elementary step Al(CH3)2Cl* → Al(CH3)Cl* + CH3* on RhAl(110) (Al/Rh termination) precovered with 3.0 CH2CHCH2 per nm², surface cell area 1.01 nm² by harmonic transition-state theory on optB88-vdW//rev-vdW-DF2 (remark: the same calculation in rev-vdW-DF2 missed its lab check on clean surfaces' barriers; the barrier may be too high, as the path starts above the reactants' lowest state; may be too fast, as any rise to the separated fragments isn't counted) => log10 of the forward rate constant in s⁻¹ (200 °C) 2.8, log10 of the forward rate constant in s⁻¹ (300 °C) 4.4, log10 of the forward rate constant in s⁻¹ (400 °C) 5.5, log10 of the reaction probability per collision from the gas (300 °C, if the layer doesn't block it) -1.3
hexagonal IrAl3 [P63/mmc, no. 194], self-supporting film (orientation (11-20), thickness 0.64 nm), thickness of 3 atomic planes by r2SCAN meta-GGA (remark: not checked against measurements) => excess energy over the bulk crystal (0 K) 0.440 eV/atom, excess energy per nominal surface area (0 K) 1.48 J/m²
amorphous mixed oxide of indium, gallium and zinc in the atomic proportions 3:1:1, In atom (bonded to 5 O at 2.07 to 2.28 Å), defect-free quenched configuration #5 by r2SCAN meta-GGA (remark: such values missed their lab check, which had only other elements; a learned potential made the glass) => quadrupole coupling C_Q of ¹¹⁵In 171 MHz, field-gradient asymmetry η 0.43
amorphous oxide of Ga and Zn in the atomic ratio 2:1, Ga atom (bonded to 5 O at 1.82 to 2.03 Å), defect-free quenched configuration #3 by r2SCAN meta-GGA (remark: such values missed their lab check; a learned potential made the glass) => quadrupole coupling C_Q of ⁷¹Ga -12.3 MHz, field-gradient asymmetry η 0.73